Computed values

VMo2NiB3 in Cmcm was studied in r2SCAN+rVV10, where its computed electronic band gap equals 0.00 eV.

SbOI in Cmce was studied in HSE06 with spin-orbit coupling, where its computed electronic band gap equals 1.94 eV.

Rb2Ge2Si2O7 in P-3m1 was studied in HSE, where its computed electronic band gap equals 4.57 eV.

Na3SbTe3 in P213 was studied in HSE, where its computed electronic band gap equals 2.08 eV.